First-principles data

Calculations on the uncharged aqueous species [Mn(C2H3O2)(OH)(H2O)4] (distorted octahedral, sextet, ligand bound by 1 carboxyl O; ligand, in any protonation state: acetate) with ωB97M-V/SMD//B3LYP-D4 with no outer waters yield a Mn partial atomic charge (IAO) of 1.43 e, an IAO charge on the acetate ligand of -0.77 e, an average IAO charge per water ligand of 0.02 e, a net charge of the coordinated OH group in the intrinsic atomic orbital basis of -0.75 e, a charge of the most positive hydrogen atom in the intrinsic atomic orbital basis of 0.430 e and a spin density condensed to the manganese atom of 4.79.